Computed values

the gas-phase ligand exchange Ru(CH3)Cl3 + Al(CH3)3 → Ru(CH3)2Cl2 + Al(CH3)2Cl | ωB97X-D3(BJ) (remark: a ground state's spin is unsure) | reaction entropy at 298 K and 1 bar: 17.3 J/(mol K) | zero-point contribution to the reaction enthalpy: 4.8 kJ/mol
gas-phase abstraction pathway from SiF4 + SiCl3 to SiF3 + SiCl3F | ωB97X-D3(BJ) | reaction entropy at 298 K and 1 bar: 10.9 J/(mol K) | zero-point contribution to the reaction enthalpy: -1.4 kJ/mol
gas-phase abstraction Ru(CH2CHCH2)2(cod) + CH3 → Ru(cyclo[CH2CH2CHCHCH2CHCHCH])(CH2CHCH2)2 + CH4, cod: 1,5-cyclooctadiene | ωB97X-D3(BJ) | reaction entropy at 298 K and 1 bar: 17.9 J/(mol K) | zero-point contribution to the reaction enthalpy: -0.4 kJ/mol
gas-phase reaction ZrF4 + H2O2 → Zr(OOH)F3 + HF | ωB97X-D3(BJ) | reaction entropy at 298 K and 1 bar: -2.7 J/(mol K) | zero-point contribution to the reaction enthalpy: -5.2 kJ/mol
gas-phase ligand-exchange reaction Al(CH3)2Cl + BCl3 → Al(CH3)Cl2 + BCl2CH3 | ωB97X-D3(BJ) | reaction entropy at 298 K and 1 bar: 6.0 J/(mol K) | zero-point contribution to the reaction enthalpy: 4.5 kJ/mol
gas-phase abstraction Pt(CH3)2(cod) + F → Pt(cyclo[CH2CH2CHCHCH2CHCHCH])(CH3)2 + HF, cod: 1,5-cyclooctadiene | ωB97X-D3(BJ) | reaction entropy at 298 K and 1 bar: 31.0 J/(mol K) | zero-point contribution to the reaction enthalpy: -12.8 kJ/mol
gas-phase ligand exchange Pt(MeCp)(CH3)3 + AlI3 → Pt(MeCp)(CH3)2I + Al(CH3)I2 | ωB97X-D3(BJ) | reaction entropy at 298 K and 1 bar: 16.8 J/(mol K)
the gas-phase ligand exchange MoF5 + SiH(CH3)3 → MoHF4 + SiF(CH3)3 | ωB97X-D3(BJ) | reaction entropy at 298 K and 1 bar: -2.3 J/(mol K) | zero-point contribution to the reaction enthalpy: -0.2 kJ/mol
gas-phase reaction Si(CH3)4 + HBr → SiBr(CH3)3 + CH4 | ωB97X-D3(BJ) | reaction entropy at 298 K and 1 bar: 6.3 J/(mol K) | zero-point contribution to the reaction enthalpy: 8.9 kJ/mol
the gas-phase silylation Ir(Me-amd)(CO)2 + SiH4 → Ir(SiH3)(CO)2 + HMe-amd, HMe-amd: N,N'-dimethylacetamidine, Me-amd: N,N'-dimethylacetamidinate | ωB97X-D3(BJ) | reaction entropy at 298 K and 1 bar: 50.9 J/(mol K)
gas-phase ligand exchange Ni(tmeda)Cl2 + AlI3 → Ni(tmeda)ClI + AlClI2, tmeda: tetramethylethylenediamine | ωB97X-D3(BJ) | reaction entropy at 298 K and 1 bar: 11.8 J/(mol K) | zero-point contribution to the reaction enthalpy: 0.7 kJ/mol
the gas-phase ligand exchange Ta(CH3O)5 + SiH2Cl2 → Ta(CH3O)4Cl + SiH2ClOCH3 | ωB97X-D3(BJ) | reaction entropy at 298 K and 1 bar: 3.2 J/(mol K) | zero-point contribution to the reaction enthalpy: 3.1 kJ/mol
the gas-phase ligand exchange Sc(N(CH3)2)3 + Si2H6 → ScH(N(CH3)2)2 + CH3N(CH3)SiH2SiH3 | ωB97X-D3(BJ) | reaction entropy at 298 K and 1 bar: 25.8 J/(mol K) | zero-point contribution to the reaction enthalpy: -1.5 kJ/mol
gas-phase ligand-exchange reaction TaH2(CH3)Cl2 + BH3 → TaH3Cl2 + BH2CH3 | ωB97X-D3(BJ) | reaction entropy at 298 K and 1 bar: 22.0 J/(mol K) | zero-point contribution to the reaction enthalpy: 2.4 kJ/mol
gas-phase reaction Ru(EtCp)(dmpd) + Si(NH2)4 → Ru(EtCp)(NH2) + Si(NH2)3(CH(C(CH2)(CH3))2), second reactant: a molecular model of an amino group; surface modeled: silicon nitride; dmpd: 2,4-dimethylpentadienyl | ωB97X-D3(BJ) | reaction entropy at 298 K and 1 bar: 62.6 J/(mol K) | zero-point contribution to the reaction enthalpy: -9.0 kJ/mol
gas-phase insertion reaction of GeH2 with ZrCl4 giving Zr(GeH2Cl)Cl3 | ωB97X-D3(BJ) (remark: the bond is only partly broken in the product) | reaction entropy at 298 K and 1 bar: -142.9 J/(mol K) | zero-point contribution to the reaction enthalpy: 12.9 kJ/mol
the gas-phase protolysis Ir(OH)2F4 + H2O → Ir(OH)3F3 + HF | ωB97X-D3(BJ) | reaction entropy at 298 K and 1 bar: -23.3 J/(mol K) | zero-point contribution to the reaction enthalpy: 0.8 kJ/mol
the gas-phase reaction In(OMe)3 + HF → InF(OMe)2 + MeOH | PBE0-D3(BJ) (remark: not checked against measurements) | reaction entropy at 298 K and 1 bar: 29 J/(mol K)
the gas-phase oxidative addition Ir(C2H4)Cp + Cl2 → Ir(C2H4)CpCl2 | ωB97X-D3(BJ) | reaction entropy at 298 K and 1 bar: -157.4 J/(mol K) | zero-point contribution to the reaction enthalpy: 12.3 kJ/mol
gas-phase abstraction MoO2(acac)2 + CH3 → MoO2(CH3C(O)CHC(CH2)O)(acac) + CH4, acac: acetylacetonate | ωB97X-D3(BJ) | reaction entropy at 298 K and 1 bar: -3.1 J/(mol K) | zero-point contribution to the reaction enthalpy: 4.5 kJ/mol
the gas-phase ligand exchange MoOCl4 + GeH4 → MoH(O)Cl3 + GeH3Cl | ωB97X-D3(BJ) | reaction entropy at 298 K and 1 bar: 32.1 J/(mol K) | zero-point contribution to the reaction enthalpy: 4.2 kJ/mol
gas-phase reaction RuClF(CO)3 + HF → RuF2(CO)3 + HCl | ωB97X-D3(BJ) | reaction entropy at 298 K and 1 bar: -2.6 J/(mol K) | zero-point contribution to the reaction enthalpy: -4.1 kJ/mol
the gas-phase oxidative addition NiCl2 + H2S → NiH(SH)Cl2 | ωB97X-D3(BJ) (remark: spin-contaminated; a species has a lower, rearranged form) | reaction entropy at 298 K and 1 bar: -124.9 J/(mol K) | zero-point contribution to the reaction enthalpy: 1.9 kJ/mol
gas-phase ligand-exchange reaction MoO2Br2 + Ga(CH3)3 → MoO2(CH3)Br + Ga(CH3)2Br | ωB97X-D3(BJ) | reaction entropy at 298 K and 1 bar: 9.7 J/(mol K) | zero-point contribution to the reaction enthalpy: 1.3 kJ/mol
the gas-phase protolysis In(CH3O)(CH3)2 + CH3OH → In(CH3O)2(CH3) + CH4 | ωB97X-D3(BJ) | reaction entropy at 298 K and 1 bar: -29.2 J/(mol K) | zero-point contribution to the reaction enthalpy: -1.7 kJ/mol
gas-phase abstraction SiH(N(CH3)2)3 + H → Si(N(CH3)2)3 + H2 | ωB97X-D3(BJ) | reaction entropy at 298 K and 1 bar: 36.3 J/(mol K)
gas-phase ligand-exchange reaction ReCl5 + Al(CH3)3 → Re(CH3)Cl4 + Al(CH3)2Cl | ωB97X-D3(BJ) | reaction entropy at 298 K and 1 bar: 19.9 J/(mol K) | zero-point contribution to the reaction enthalpy: 3.5 kJ/mol
gas-phase insertion reaction of GeH2 with SiH(CH3)3 giving CH3Si(CH3)2GeH3 | ωB97X-D3(BJ) | reaction entropy at 298 K and 1 bar: -149.3 J/(mol K) | zero-point contribution to the reaction enthalpy: 11.6 kJ/mol
gas-phase ligand-exchange reaction WH2Cl4 + BH3 → WH3Cl3 + BH2Cl | ωB97X-D3(BJ) | reaction entropy at 298 K and 1 bar: 11.5 J/(mol K) | zero-point contribution to the reaction enthalpy: 5.6 kJ/mol